| formula | case | theory | remark | quadrupole coupling C_Q of ¹⁷O [MHz] | field-gradient asymmetry η |
|---|---|---|---|---|---|
| amorphous InGaZnO4 quenched at 270 K/ps | O atom (bonded to 2 Ga and 1 Zn; 3.47 Å from the defect) at interstitial H (charge -1; as a hydroxyl; nearest metals Ga at 2.4 Å, In at 2.5 Å, Zn at 2.5 Å, In at 2.8 Å and In at 2.8 Å) | r2SCAN meta-GGA | such values missed their lab check; a learned potential made the glass; metals trap two of the electrons, and in HSE06 such forms are almost never as stable as charge +1; includes a lasting rearrangement of the glass | 4.83 | 0.52 |